r2SCAN on rescaled PBEsol geometries gives cleavage through a sheet of Cd on Co sites in the (0001) plane of Co in P63/mmc (4.78 Cd per nm² or 1 per 4 primitive cells of the plane, neutral cell, cut between atomic planes 1.98 Å apart) (remark: not checked against measurements) a rigid ΔW_sep per Cd atom (doped minus pure crystal) of -1.11 eV, a rigid-block cohesive strength estimated at the separation of maximum traction in PBEsol of 28.2 GPa and a relative shift of the maximum traction from the pure-crystal value, estimated at the opening of maximum traction in PBEsol of -18.7 %.